Calculated properties

Formula; Case; Method; Remark; Isotropic In-115 hyperfine coupling of the atom with the most spin (charge state 0) [MHz]
H-decorated O vacancy near the interface of amorphous SiO2 on amorphous InGaZnO4 (interface model 2); 0.4 Å from interface 1 on the amorphous SiO2 side; HSE06; "one site in one model; this method missed its lab check"; 8678.3